Computed values

1. EuGd2Te4 (Pnma), (100) surface: r2SCAN E_surf 0.36 J/m^2
2. monoclinic In₂ZrSe₃ (P2₁/m, no. 11): HSE06 calculated E_gap 0.60 eV
3. Pb2ZrTiO6 (Fm-3m): r2SCAN ΔE_f -2.59 eV/atom
4. monoclinic Sc₂Ti₂O₇ (C2/c, no. 15): r2SCAN+U+rVV10 magnetization M 0.00 Bohr magnetons per atom
5. (110) trirutile-type NiSb₂O₆ surface: r2SCAN IP 6.88 eV
6. (101) tetragonal Zr₅Al₃ surface (I4/mcm, no. 140): r2SCAN E_surf 1.79 J/m^2
7. monoclinic Ba₂(CN₂)Br₂ (C2/m, no. 12): rev-vdW-DF2 mean atomic volume 26.3 A^3/atom
8. monoclinic VB₂O₄ (C2/c, no. 15): r2SCAN+U modulus of rigidity 132 GPa, modulus of elasticity in tension 325 GPa
9. rhombohedral Ni₅O₈ (R3̄m, no. 166), temperature: 300: r2SCAN+U (remark: without scattering by spins) largest eigenvalue of κ_lat (r2SCAN+U, phonon BTE, T = 300 K) 39.01 W/m-K, orientation-averaged κ_ph at 300 K with all elements monoisotopic (Boltzmann transport, r2SCAN with a Hubbard U correction) 31.34 W/m-K, a-axis lattice thermal conductivity κ_lat at 300 K (r2SCAN+U, phonon BTE) 39.01 W/m-K, b-axis lattice thermal conductivity κ_l at T = 300 K from Boltzmann transport theory at the r²SCAN+U level 39.01 W/m-K, lattice thermal conductivity along the c axis at 300 K (BTE, r2SCAN+U) 12.63 W/m-K
10. orthorhombic BeSiAsP (I2₁2₁2₁, no. 24), wavelength: 940, thickness: 600, diameter: 5, bias: 1.2, gap: HSE06, bands: hse06: HSE06, with r2SCAN's spin-orbit correction calculated photodiode band gap 1.46 eV
11. rhombohedral Rb₂AuCd (R3m, no. 160): the bands' velocities (r2SCAN, with PBEsol's spin-orbit correction) r2SCAN plasma frequency 3.77 eV
12. tetragonal LiCeF₅ (I4₁/a, no. 88): r2SCAN+rVV10 magnetization M 0.00 Bohr magnetons per atom